First-principles data

In₂BiTe (space group #63), (110) surface, 9.1 Å film | r2SCAN | surface energy 0.24 J/m²
Ta₄Mo (space group #87), (100) surface, 14.6 Å film | r2SCAN | surface energy 3.03 J/m²
Mg₂Zn₃Se₄Te (space group #160), (112̄0) surface, 6.2 Å film | SevenNet-l3i5 (machine-learned potential) | surface energy 0.34 J/m²
Y₂PdSe (space group #166), (112̄0) surface, 7.9 Å film | TM (remark: doubtful: it includes the strain energy of another functional's geometry) | surface energy 1.16 J/m²
CrRh₂ (space group #63), (010) surface, 13.7 Å film | LDA (remark: doubtful: it includes the strain energy of another functional's geometry) | surface energy 3.45 J/m²
CaCo₂Si₂ (space group #139), (100) surface, 11.5 Å film | PBEsol | surface energy 2.03 J/m²
YScCu (space group #129), (101) surface, 11.1 Å film | PET-OMAD-S (machine-learned potential) | surface energy 1.22 J/m²
Pd2NiSn4 (space group R-3m), (10-11) surface, 3.6 Å film | r2SCAN | surface energy 0.81 J/m²
beta-zinc molybdate, (001) surface, 7.3 Å film | LDA (remark: doubtful: it includes the strain energy of another functional's geometry) | surface energy 1.48 J/m²
KTbS₂ (space group #166), (112̄0) surface, 8.0 Å film | SevenNet-0+D3(BJ) (machine-learned potential) | surface energy 0.90 J/m²
tetragonal CsAgCl₂, (100) surface, 12.4 Å film | HSEsol (remark: doubtful: it includes the strain energy of another functional's geometry) | surface energy 0.19 J/m²
Ag9Cu (space group P4/mmm), (110) surface, 4.1 Å film | r2SCAN | surface energy 1.07 J/m²
Ca2SF2 (space group P-3m1), (11-20) surface, 9.7 Å film | PBEsol | surface energy 0.75 J/m²
GaAlAsSb (space group #25), (010) surface, 18.8 Å film | SevenNet-l3i5 (machine-learned potential) | surface energy 0.48 J/m²
B5P2AsSb2 (space group R3m), (11-20) surface, 3.4 Å film | PBEsol | surface energy 1.03 J/m²
Pd₂AuCu₃ (space group #123), (110) surface, 8.6 Å film | r2SCAN | surface energy 1.45 J/m²
CsCdInP2 (space group C2/m), (100) surface, 6.8 Å film | r2SCAN+SOC | surface energy 0.28 J/m²
Sc4Ag2ZnGa (space group R-3m), (11-20) surface, 11.8 Å film | PBEsol | surface energy 1.35 J/m²
MgLa2O4 (space group Cmce), (110) surface, 5.0 Å film | PET-OMat-S (machine-learned potential) | surface energy 0.93 J/m²
FeAuSb4 (space group P21/c), (010) surface, 12.8 Å film | SCAN+rVV10 (remark: doubtful: it includes the strain energy of another functional's geometry) | surface energy 0.81 J/m²
LaCuNiGe₂ (space group #129), (100) surface, 8.4 Å film | MACE-MPA-0 (machine-learned potential) | surface energy 1.15 J/m²
Mo₄Cr₅ (space group #139), (110) surface, 18.9 Å film | SevenNet-0 (machine-learned potential) | surface energy 2.66 J/m²
ZrTiN₂ (space group #164), (101̄0) surface, 6.3 Å film | LDA (remark: doubtful: it includes the strain energy of another functional's geometry) | surface energy 3.09 J/m²
Sc₂IrCo (space group #225), (110) surface, 6.7 Å film | BEEF-vdW (remark: doubtful: it includes the strain energy of another functional's geometry) | surface energy 1.87 J/m²